r2SCAN run on Cs₂NiO₃ (Cmcm) finished: density = 4.65 g/cm³, energy above competing phases = 60 meV/atom, cohesive energy = 3.64 eV/atom